DFT results

hexagonal BaAg<sub>5</sub>(10-10) on monoclinic NbAs<sub>2</sub>(001)
functional: r²SCAN+rVV10
interfacial work of separation: 2.16 J m-2
shortest interatomic distance across the interface: 2.47 Å
work function difference (BaAg<sub>5</sub> minus NbAs<sub>2</sub>): -2.29 eV

tetragonal YSi<sub>2</sub>(001) on cubic FeCo(110)
functional: r²SCAN+rVV10
interfacial work of separation: 3.33 J m-2
shortest interatomic distance across the interface: 2.16 Å
work function difference (YSi<sub>2</sub> minus FeCo): -0.48 eV

cubic GeTe(100) on cubic Ca<sub>3</sub>SnO(100)
functional: r²SCAN+rVV10
interfacial work of separation: 0.80 J m-2
shortest interatomic distance across the interface: 1.86 Å
interfacial dipole: 1.82 eV

R-3m Sb(0001) on Cmcm Ta3N5(110)
functional: r²SCAN+rVV10
remark: this method failed a lab check: work of separation
interfacial work of separation: 0.46 J m-2

trigonal CaZn<sub>2</sub>As<sub>2</sub>(0001) on hexagonal SrCuAs(0001)
functional: r²SCAN+rVV10
interfacial work of separation: 1.09 J m-2
shortest interatomic distance across the interface: 2.54 Å
interfacial dipole: 1.84 eV

Ti(0001) in contact with sinoite-type Si<sub>2</sub>N<sub>2</sub>O(110)
functional: r²SCAN+rVV10
remark: this method failed its lab check
interfacial work of separation: 3.08 J m-2
work of adhesion W<sub>ad</sub> (at most 2γ_metal): 3.08 J m-2
equilibrium contact angle: 74 °

hexagonal Hf<sub>5</sub>Si<sub>3</sub>(0001) on trigonal CaZn<sub>2</sub>P<sub>2</sub>(0001)
functional: r²SCAN+rVV10
remark: this method failed a lab check: work of separation
interfacial work of separation: 2.31 J m-2

tetragonal AgIn<sub>5</sub>Se<sub>8</sub>(001) on tetragonal InGaP<sub>2</sub>(100) [zincblende (110)]
functional: r²SCAN+rVV10
interfacial work of separation: 0.39 J m-2
shortest interatomic distance across the interface: 2.43 Å
interfacial dipole: 0.23 eV